LaAuZnGa2 in I-4m2, tetragonal was studied in DFT (PBEsol), where its bulk modulus equals 94 GPa.
Within PET-OMAD-S (machine-learned potential), MgPb3S2Se2 in R-3m is found to have a bulk modulus of 55 GPa.